DFT results

Within DFT-r2SCAN, Ba2ZnAl5 (Cmcm) is found to have an electric field gradient Vzz at Zn of 5.78 ×10²¹ V/m², an EFG asymmetry parameter η at the Zn site of 0.06, an absolute value of the nuclear quadrupole coupling constant of zinc of 17.1 MHz and a highest nuclear quadrupole resonance frequency of zinc of 5.11 MHz.
RhPt2Zn5 (No. 139) was studied in DFT-r2SCAN, where its single-crystal elastic constant C11 equals 234 GPa, its single-crystal elastic constant C12 equals 147 GPa, its single-crystal elastic constant C13 equals 137 GPa, its single-crystal elastic constant C33 equals 202 GPa, its single-crystal elastic constant C44 equals 78.8 GPa and its single-crystal elastic constant C66 equals 109 GPa.
C9H5O5Re (No. 2) was studied in r2SCAN+rVV10, where its valence-band separation Ev1 − Ev2 equals 0.01 eV.
Within r2SCAN+rVV10, SrIn2As (No. 38) is found to have a nearest-neighbour bond length d(In–As) of 2.83 Å and a nearest-neighbour bond length d(Sr–As) of 3.13 Å.
Within DFT-r2SCAN, Sc3MgCo2 (P4/mmm) is found to have a ħω_p (intraband, unscreened) of 3.89 eV, a smallest principal Drude plasma energy ħω_p of 3.28 eV, a first (lowest) plasmon energy of 13.08 eV, a solar absorptance at zero transmittance of 48 %, a luminous transmittance of a 10 nm thick film of 27 % and a hyperbolic window width of 0.00 eV.
Sr3Pt4Zn4 (No. 71) was studied in DFT-r2SCAN (remark: metallic, and in good metals electrons carry most of the heat), where its B/G equals 3.06, its longitudinal elastic wave velocity (vl) equals 3.53 km s⁻¹, its transverse sound velocity equals 1.69 km s⁻¹, its mean sound velocity vm equals 1.90 km s⁻¹, its TD equals 202 K and its theoretical minimum κL equals 0.49 W m⁻¹ K⁻¹.
Within DFT-r2SCAN, NbVAl (No. 74) is found to have a V–V nearest-neighbor distance of 2.46 Å, a nearest-neighbour bond length d(V–Al) of 2.57 Å and a nearest-neighbour bond length d(Nb–Al) of 2.94 Å.
Within DFT-r2SCAN, Sr2Pt2Ga (Immm) is found to have a g(EF) of 0.39 per eV per atom.